Calculated properties

When Hf9BiSi5 (Amm2) (middle pair) is calculated with OFR2 (remark: doubtful: it includes the strain energy of another functional's geometry), the pairwise interaction energy ΔE_int (positive = repulsive) is -0.314 eV. When Ta4Ca4SO13 (Pmma) (dopants far apart) is calculated with PBEsol, the pairwise interaction energy ΔE_int (positive = repulsive) is 0.349 eV. When Nb2Mo16C9 (Cm) (far pair) is calculated with HSE06 (remark: doubtful: it includes the strain energy of another functional's geometry), the pairwise interaction energy ΔE_int (positive = repulsive) is 0.007 eV. We ran r²SCAN+SOC on In6ZrY9 (P1) (intermediate pair configuration) (remark: doubtful: it includes the strain energy of another functional's geometry) and found that its pairwise interaction energy ΔE_int (positive = repulsive) is 0.606 eV. When Pt5Se7STe2 (P1) (middle pair) is calculated with LDA (remark: doubtful: it includes the strain energy of another functional's geometry), the pairwise interaction energy ΔE_int (positive = repulsive) is -0.001 eV. We ran rev-vdW-DF2 on Zn3Au2Cu16Pt3 (P1) (intermediate pair configuration) (remark: doubtful: it includes the strain energy of another functional's geometry) and found that its pairwise interaction energy ΔE_int (positive = repulsive) is -0.080 eV. We ran r²SCAN+SOC on Sc16Zr2As6P9S3 (P1) (dopants far apart) (remark: doubtful: it includes the strain energy of another functional's geometry) and found that its pairwise interaction energy ΔE_int (positive = repulsive) is -0.112 eV. When Ag2BC11F10 (Cm) (close dopant pair) is calculated with r²SCAN+D4 (remark: doubtful: the reference from which the result counts may be unsound), the pairwise interaction energy ΔE_int (positive = repulsive) is -2.040 eV. We ran HSE06 on Ir11PdTa4 (Ama2) (dopants far apart) (remark: doubtful: it includes the strain energy of another functional's geometry) and found that its pairwise interaction energy ΔE_int (positive = repulsive) is 0.009 eV. We ran r²SCAN+SOC on Ga8PGeAs5Sb (P1) (close dopant pair) (remark: doubtful: it includes the strain energy of another functional's geometry) and found that its pairwise interaction energy ΔE_int (positive = repulsive) is 0.055 eV. When BiTi5Mg3O15 (P1) (dopants far apart) is calculated with r2SCAN, the pairwise interaction energy ΔE_int (positive = repulsive) is -0.737 eV. When Al4Pt7Sn (Cm) (intermediate pair configuration) is calculated with CHGNet 0.3.0 (machine-learned potential), the pairwise interaction energy ΔE_int (positive = repulsive) is -0.135 eV.